compound	space group	case	method	remark	result
AlN5Sc3Y	Cm	ε_biax = +1% in the (010) plane	DFT-LDA	-	calculated energy gap 0.26 eV
GaAl2Sb3	I-4m2	-1% uniaxial strain along [001]	MACE-MPA-0 (machine-learned potential)	-	lowest Γ-point phonon frequency excluding acoustic modes (imaginary reported as negative) 59.64 1/cm
Cu2MnSn	Cmcm	ε_biax = -0.75% in the (100) plane	r2SCAN meta-GGA	-	lattice constant a 5.731 Å; lattice constant b 9.604 Å; cell length c 4.328 Å; crystal density 8.384 g cm⁻³; ⟨dNN⟩ 2.659 Å; shortest Cu–neighbor distance in the first coordination shell 2.629 Å
BLiS4Si	I-4	-	SevenNet-l3i5 (machine-learned potential)	-	ΔEf -0.72 eV atom⁻¹
Al2Au2BaK	Cm	-	PET-OMat-S (machine-learned potential)	without LO-TO splitting	highest-frequency Γ mode without LO–TO splitting 250 1/cm
Pb2ZrTiO6	P4/mmm	at 7.5 GPa	r2SCAN+rVV10	-	calculated energy gap 2.65 eV
Mg2ZnO3	P3m1	P3m1 order with 33% unlike pairs	rigid-ion Morse (force field)	-	atomic volume 11.9 A^3/atom
L10 NiPt	-	spin-unpolarized	r2SCAN meta-GGA	-	atomic volume 12.9 A^3/atom
ordered GaSe0.75S0.25	P3m1	P3m1 ordering, 17% unlike pairs	PET-MAD-S 1.6+D3(BJ) (machine-learned potential)	-	atomic volume 23.6 A^3/atom
Cd3Hg3SSe5	P3m1	-	SevenNet-l3i5+D3(BJ) (machine-learned potential)	-	single-crystal elastic constant C44 9.64 GPa; Poisson's ratio from the Hill-averaged bulk and shear moduli 0.397; polycrystalline P-wave velocity 3.136 km/s; vt (polycrystal) 1.295 km/s; Debye temperature from elastic wave velocities 142.7 K
FeB-type SiTi	Pnma	uniaxial strain ε = -2.4% along [010]	SevenNet-0 (machine-learned potential)	-	energy relative to the unstrained structure 2.665 meV/atom; uniaxial normal stress (compression negative) -2.288 GPa
AlInO3	R3m	using the GaAlO3 cell parameters	SCAN	-	calculated energy gap 3.91 eV